Computed values

With SevenNet-0 (machine-learned potential), we obtain for NbRh3In2 in P4/mmm (remark: doubtful: it relaxed to a cell whose proportions differ from the given one's by over 8%) a Hill-averaged shear modulus G_H of 21.97 GPa, an E_VRH of 62.89 GPa, a C11 of 171.4 GPa, a C12 of 158.1 GPa, a C13 of 147.0 GPa and a C33 of 149.1 GPa.
Calculations on Sr₂AgCuS₄ in C2/m with DFT-PBEsol yield an E_form of -1.05 eV atom⁻¹.
Calculations on ordered InP₀.₇₅Sb₀.₂₅ in Amm2 (under biaxial strain of +1.5% in the (100) plane, other dimensions fixed) with DFT (r2SCAN) yield an E_strain of 5.228 meV per atom and an average in-plane stress (σ_xx + σ_yy)/2 (tensile > 0) of 1.971 GPa.
Calculations on CsKBr2 in R-3m (at 3 GPa) with hybrid DFT (HSE06) yield an atomic volume of 36.5 A^3/atom.